Formula, Space group, Case, Theory, Result, observed
Au3Ag3Ge4Si6P12, R3m, -, HSE06 hybrid DFT, theoretical least direct gap 0.87 eV, -
SnS, P41212, -, HSE06 hybrid DFT, theoretical least direct gap 1.39 eV, "SnS (α, orthorhombic): smallest direct gap 1.3 eV"
Hg2As3P, P21, -, HSE06 hybrid DFT, theoretical least direct gap 1.08 eV, -
HgGeS, Pmn21, -, HSE06 hybrid DFT, theoretical least direct gap 0.33 eV, -
NaGa4N4H, P3m1, -, HSE06 hybrid DFT, theoretical least direct gap 2.34 eV; density 5.13 g/cm³; energy above competing phases 38 meV/atom, -
KLi7O8, P-3m1, -, r2SCAN meta-GGA, theoretical least direct gap 2.50 eV, -
Zn3H2I4, Fdd2, -, HSE06 hybrid DFT, theoretical least direct gap 4.35 eV; theoretical band gap with spin-orbit coupling 4.17 eV; density 3.49 g/cm³; energy above competing phases 23 meV/atom, -
Mg2LiNTe, P4/mmm, -, HSE06 hybrid DFT, theoretical least direct gap 1.95 eV; theoretical band gap with spin-orbit coupling 1.80 eV, -
Al2WSiON4, P3m1, -, HSE06 hybrid DFT, theoretical least direct gap 1.58 eV, -
In2CdSiO6, Cmc21, -, r2SCAN meta-GGA, theoretical least direct gap 0.98 eV, -
Pd3Ca2O8, C2/m, spin-restricted, r2SCAN+rVV10, theoretical least direct gap 1.48 eV, -
Mg3Li2Rb2H3F7, Immm, -, HSE06 hybrid DFT, theoretical least direct gap 7.33 eV; theoretical band gap with spin-orbit coupling 7.33 eV, -
BaCu2O4, Fmmm, -, HSE06 hybrid DFT, theoretical least direct gap 3.07 eV; density 4.94 g/cm³; energy above competing phases 6 meV/atom, -
Sc2O2S, P-3m1, -, HSE06 hybrid DFT, theoretical least direct gap 3.92 eV; density 3.80 g/cm³; energy above competing phases 8 meV/atom, -
HgTe5, P3221, -, HSE06 hybrid DFT, theoretical least direct gap 1.31 eV, -
Li13I17, C2, -, HSE06 hybrid DFT, theoretical least direct gap 2.33 eV, -